According to transition-state theory on ωB97M-V//PBE0-D3(BJ) with Lindemann falloff, the gas-phase reaction Si(CH3)3(N(CH3)2) → SiH(CH3)3 + CH3NCH2 (remark: this method missed its lab check on main-group rates) has a log10 of the rate constant in s⁻¹ (300 °C, in 100 Pa of N2) of -18.2.
At the HSE06 on r2SCAN geometries level, an H atom (neighbours Ga at 1.60 Å (which has 3 O); nearest O at 2.81 and 2.89 Å) at an O vacancy holding one H (charge +1; as H on metal; the missing O was bonded to 2 In, 1 Ga and 1 Zn; nearest metals Ga at 1.9 Å, Zn at 2.5 Å, In at 2.7 Å, In at 3.1 Å and In at 3.6 Å) in amorphous In-Ga-Zn-O (In:Ga:Zn = 3:2:1) (remark: such values missed their lab check, which had only other elements; a learned potential made the glass) shows a quadrupole coupling C_Q of ²H of 0.068 MHz and a field-gradient asymmetry η of 0.08.
At the PBE0-D3(BJ) level, the gas-phase reaction Te(NEt2)2 + NH3 → Te(NH2)(NEt2) + HNEt2 (remark: not checked against measurements) shows a reaction enthalpy at 298 K of 5.6 kJ/mol and a reaction entropy at 298 K and 1 bar of 40 J/(mol K).
At the ωB97M-V//ωB97X-D3(BJ) level, the protonolysis reaction NbF₅(g) + HI(g) → NbF₄I(g) + HF(g) (remark: this method missed its lab check on activation energies; the saddle lies below the separated products) shows an activation enthalpy at 298 K (from separated reactants, singlet path) of 44.0 kJ/mol.
According to r2SCAN+rVV10, benzotriazole adsorbed on bare monoclinic WO3(001) (coverage 0.92 per nm², intact) has a deformation energy of the surface of 0.27 eV, a deformation energy of the adsorbate of 0.06 eV, an interaction energy of the deformed adsorbate and surface of -1.85 eV and a nonlocal dispersion term of the adsorption energy of -0.39 eV.
At the r2SCAN ΔSCF on r2SCAN+rVV10 geometries level, a C atom (in C5H7O2; bonded to O and 2 C; one of 2 alike) of reacted acetylacetone (enol) (split into C5H7O2 (on Hf) and H (on O)) on clean (001)-oriented monoclinic HfO₂ surface (coverage 0.95 per nm²) (remark: its lab check passed, but had no case like this; the surface is metastable, as it has a lower form; other products may be lower; less sure, as electrons probably drifted into a level that the hole pulls down) shows a core-level C 1s binding energy (from the vacuum level of the adsorbate-free surface, calibrated to one measured line) of 293.13 eV.
According to DFT-r2SCAN, interstitial La in amorphous SiOCN containing 11% H (charge 0, mean over cells' lowest sites) (remark: not checked against measurements; the glass is a bond-switching model; charge or spin leaves the guest in some cells) has a solution energy (against bulk La) of -1.56 eV and a solution energy (against a free La atom) of -5.49 eV.
According to ωB97M(2)//PBE0-D3(BJ), the gas-phase reaction AlH2F → AlH + HF (remark: not checked against measurements) has a reaction enthalpy at 298 K of 296.2 kJ/mol.
According to transition-state theory with Eckart tunneling on ωB97M-V//ωB97X-D3(BJ), gas-phase ligand exchange between MoOCl₄ and Si₂H₆ to form MoH(O)Cl₃ and SiH₃SiH₂Cl (remark: not checked against measurements; part of the path wasn't followed, so the barrier may be higher) has a log10 of the reaction probability per collision (100 °C, high-pressure limit) of -14.8, a log10 of the reaction probability per collision (200 °C, high-pressure limit) of -12.8, a log10 of the reaction probability per collision (300 °C, high-pressure limit) of -11.4 and a log10 of the reaction probability per collision (400 °C, high-pressure limit) of -10.5.
At the r2SCAN+rVV10 level, the reaction CHO2* → CHO* + O* at a full inhibitor layer of HCOOH (bound by HCOOH → CHO2* + ½ H2; 5.6 per nm²) on bare TiN(100) slab (1.78 nm² cell) shows a Bader charge of the reacting Ti atom at the transition state of 1.90 e, a Bader charge of the reacting C atom at the transition state of 0.72 e and a Bader charge of the reacting O atom at the transition state of -0.90 e.
According to ωB97M(2)//PBE0-D3(BJ), the gas-phase reaction LaCl3(NMe3) → LaCl3 + NMe3 (remark: not checked against measurements) has a bond dissociation enthalpy at 298 K of 145.4 kJ/mol.
At the RPBE on rescaled PBEsol geometries level, the open step along [11-2] on the (111) surface of CoSi2 (fluorite structure, unreconstructed, terrace ending in a whole Si-Co-Si layer, one layer high, from the vicinal (375) surface with terraces 9.4 Å wide, third lowest-energy edge termination in PBEsol at midway chemical potentials, whose least coordinated atom is Co with 4 neighbours, with 1 fewer Si atom per period than the crystal and its terraces would have) (remark: such dipoles came out smaller than the few measured ones) shows a step dipole moment per period (positive if it lowers the work function) of 0.802 D.
According to PBE0-D3(BJ)//ωB97X-D3(BJ), the Zn + F dissociation channel of the isolated ZnF molecule (remark: not checked against measurements) has a bond dissociation energy at 0 K of 2.90 eV.
At the optB86b-vdW level, a parallel bilayer of GaSe in AbbA AbbA stacking (sites lettered from the bottom, anions in capitals) (remark: not checked against measurements; sensitive to the choice of valence shells) shows an energy relative to AbbA BccB stacking of 70.53 meV per unit cell and an interlayer spacing between the facing atomic planes of 3.865 Å.
At the harmonic transition-state theory on RPBE//rev-vdW-DF2 level, the reaction Ru(cyclo[C(C(CH3)2)CHCHC(CH3)CHCH])(chd)* → Ru(chd)* + cyclo[C(C(CH3)2)CHCHC(CH3)CHCH]* on Ru(0001) (chd: 1,3-cyclohexadiene) (remark: a bond is so stretched that an adsorbate may be little more than its pieces; the path may not begin at the reactant's pose; no saddle was found on the path) shows a log10 of the forward rate constant in s⁻¹ (200 °C) of 13.0, a log10 of the forward rate constant in s⁻¹ (300 °C) of 13.1 and a log10 of the forward rate constant in s⁻¹ (400 °C) of 13.1.
According to transition-state theory on optB88-vdW//r2SCAN+rVV10, H2 adsorbed on Cu2O(100) with 5.6 bridging OH per nm² (a model of copper's native oxide), carrying the product of O-H* + RuO4 → O-RuO3(OH)* (1.43 nm² cell, gas at 10 Pa) (remark: not checked against measurements; the precursor's own reaction is doubtful) has a log10 of the equilibrium fractional coverage by the intact molecule, ignoring reactions (250 °C) of -7.7.
According to ωB97M(2)//PBE0-D3(BJ), the gas-phase reaction Ir(CO)3 → Ir(CO)2 + CO (remark: not checked against measurements; spin-orbit coupling is treated only roughly) has a bond dissociation enthalpy at 298 K of 139.8 kJ/mol.
At the PBEsol on rescaled r2SCAN geometries level, a freestanding 0.67 nm thick membrane with (010) surface orientation, made of NiSi (No. 62) (4 atomic layers, with 3.5 H atoms/nm² adsorbed in an ordered layer on the top face) (remark: not checked against measurements) shows an adsorption energy per H atom (against ½ H2, negative if bound, without zero-point energy) of -0.46 eV.
At the r2SCAN on r2SCAN+rVV10 geometries level, a surface O atom (bonded to H and Si, and to Ru of the adsorbate; level with the adsorbate-free surface's top heavy atom) beside the adsorbed product of the step O-H* + Ru(EtCp)(dmpd) → O-Ru(EtCp)* + Hdmpd (dmpd = 2,4-dimethylpentadienyl) on SiO₂(101) (α-cristobalite, single SiOH: 4.9 nm⁻²) (coverage 0.61 per nm²) (remark: the product may have lower forms) shows a Bader charge of O (ground state) of -1.51 e and a Bader charge of O (with the core hole, counting its charge) of -0.92 e.
According to HSE06 on r2SCAN geometries, an O atom (bonded to 3 Ga; 3.33 Å from the defect) at interstitial H (charge -1; as H on metal; nearest metals Zn at 1.7 Å, Ga at 1.7 Å, Zn at 3.1 Å, Ga at 3.2 Å and Zn at 3.2 Å) in amorphous Ga-Zn oxide (Ga:Zn = 5:1) (remark: such values missed their lab check; a learned potential made the glass; usually not the lowest form at this charge; includes a lasting rearrangement of the glass) has a quadrupole coupling C_Q of ¹⁷O of 6.37 MHz.
At the transition-state theory on HSE06-D3(BJ)//r2SCAN+rVV10 level, the reaction O-H* + MoOF4 → O-MoF4(OH)* on wurtzite CoO(0001) with 5.7 bridging OH per nm² (a model of native cobalt oxide) (1.40 nm² cell, gas at 10 Pa) (remark: r2SCAN+rVV10 missed its lab check on sticking probabilities; a higher saddle may lie on the way; includes a rearrangement of the surface; its electronic state is in doubt; other bonds change too; the product can fall back, so it assumes a further step that takes 1 s; with estimated vibrations) shows a log10 of the net rate per site in s⁻¹, ignoring competing reactions (150 °C) of -16.1, a log10 of the net rate per site in s⁻¹, ignoring competing reactions (250 °C) of -13.0, a log10 of the net rate per site in s⁻¹, ignoring competing reactions (350 °C) of -10.8 and a log10 of the net rate per site in s⁻¹, ignoring competing reactions (450 °C) of -9.2.
According to r2SCAN+rVV10, a free-standing (001) film of 6 cation layers cut from brookite (Pbca) TiO2 (indexed on a 9.2 × 5.4 × 5.1 Å cell, with 5 HF taken up on each face per 50 Å² cell) (remark: not checked against measurements) has a change from the bulk in the spacing between cation layers 1 and 2 (counted from the surface, mean of both faces) of 0.2 %, a change from the bulk in the spacing between cation layers 2 and 3 (counted from the surface, mean of both faces) of 0.2 % and a change from the bulk in the spacing between cation layers 3 and 4 (counted from the surface, mean of both faces) of 0.3 %.
At the a collision-limit estimate on CCSD(T)//PBE0-D3(BJ) level, the gas-phase reaction SbMe2Cl → SbMe2 + Cl (remark: not checked against measurements) shows a log10 of an upper bound on the high-pressure rate constant in s⁻¹ (200 °C) of -20.9, a log10 of an upper bound on the high-pressure rate constant in s⁻¹ (300 °C) of -14.4 and a log10 of an upper bound on the high-pressure rate constant in s⁻¹ (400 °C) of -9.8.
At the rev-vdW-DF2 level, SiH₂N(CH₃)₂* → N(CH₃)₂* + SiH₂* on TiSi(210) (Si-term., b < c < a) (remark: not checked against measurements) shows a reaction energy (each species adsorbed separately) of 0.42 eV.
According to DFT-HSE06, an adatom of Au on free-standing monolayer SnO (remark: such sites, shapes and spins missed their lab check) has a height of the Au atom above the sheet's outer atomic plane (charge +1) of 1.75 Å, a Bader charge of the Au atom (charge +1) of -0.26 e, a net spin moment (charge 0) of 1 μB, a distance from the Au atom to its nearest neighbour, Sn (charge 0) of 2.83 Å, a height of the Au atom above the sheet's outer atomic plane (charge 0) of 1.53 Å and a Bader charge of the Au atom (charge 0) of -0.42 e.
At the DFT-PBEsol level, the band of the symmetric N-H stretch of weakly hydrogen-bonded NH2 bonded to Hf and Si (one mode per cell) at the reacting site after the step N-HfCl3* + NH3 → N-HfCl2(NH2)* + HCl (earlier: HfCl4 binds at N-H and loses Cl as HCl) on β-Si₃N₄(0001) covered with NH₂ (6.0 nm⁻²) and NH (6.0 nm⁻²) (1.5 nm² cell) (remark: not checked against measurements; the product may have lower forms; rough, from few k-points) shows an infrared intensity (per cell, summed over both in-plane directions) of 83 km/mol.
At the DFT-PBEsol level, interstitial Na in 3C-SiC (F-43m) (in the lowest form on its migration path) (remark: not checked against measurements) shows an isotropic principal value of the elastic dipole (positive if it expands the crystal) (charge +1, Fermi level at the valence band top) of 20.0 eV.
According to ωB97M-V/C-PCM//B3LYP-D4, the cleavage of the Al–N bond by NH₃ in water for the Al(OH)₂(H₂O)-NHAl(OH)₂(H₂O) cluster model of AlN (3 further explicit waters, etchant at 1 mol/L, a path on which the metal first binds the new group) (remark: this method missed its lab check; the metal has fewer neighbors than in many solids, so may react far more easily than its film; the metal may hold too few waters; ωB97M-V's barriers on metals are below measured ones; forms with a further bridge, which can be much lower, were left out) has a Gibbs energy barrier at 25 °C (largest rise from the reactants or any minimum reached first) of 65.0 kJ/mol and a log10 of the Eyring rate per bond in s⁻¹ (25 °C, 1 mol/L of etchant) of 1.4.
At the ωB97X-D3(BJ) level, the transition state of the gas-phase abstraction Ru(EtCp)(dmpd) + H → Ru(cyclo[C(CH2CH2)CHCHCHCH])(dmpd) + H2 (doublet path; dmpd: 2,4-dimethylpentadienyl) shows a magnitude of the imaginary frequency of 1401 cm-1, a total Hirshfeld charge on the first reactant's atoms of 0.04 e and a net spin population on the first reactant's atoms of 0.61.
According to scalar-relativistic r2SCAN, an isolated neutral F–Tc atom pair (lowest electronic state found, relative to the separate atoms) (remark: not checked against measurements) has an interaction energy (0.5 Å apart) of 778.7 eV, an interaction energy (0.6 Å apart) of 424.4 eV and an interaction energy (0.7 Å apart) of 231.9 eV.
According to r2SCAN + a Boltzmann size-effect model, B2 RuAl (Pm-3m) ((001) top surface, current in that plane and perpendicular to [100], single crystal with fully diffuse surfaces) (remark: not checked against measurements; its bulk resistivity comes from a calculation that missed its lab check) has a square-wire resistivity at 295 K (5 nm wide) of 14.3 μΩ cm, a square-wire resistivity at 295 K (10 nm wide) of 10.4 μΩ cm and a square-wire resistivity at 295 K (20 nm wide) of 8.49 μΩ cm.
According to PBE0-D3(BJ)//ωB97X-D3(BJ), the gas-phase dissociative electron attachment e⁻ + YH(OEt)2 → Y(OEt)2 + H⁻ (remark: not checked against measurements) has a thermochemical threshold energy at 0 K of 2.15 eV.